r²SCAN molecular dynamics predicts that the recoil ejection of Al from the surface of rearranged form of amorphous Al2O3 with F (kick along the outward normal to the Al atom, which has 3 Al-O and 1 Al-F bonds to the surface and lies 2.74 Å below the highest atom, 1.11 nm² cell at 0 K, one trajectory after a recoil of 20.64 eV) (remark: a learned potential made the glass) has a restoring force on Al at 4.5 fs of 4.21 eV/Å, a restoring force on Al at 9.26 fs of 6.13 eV/Å, a restoring force on Al at 13.56 fs of 6.27 eV/Å, a restoring force on Al at 19.34 fs of 6.46 eV/Å, a restoring force on Al at 26.11 fs of 3.43 eV/Å and a restoring force on Al at 32.48 fs of 2.11 eV/Å.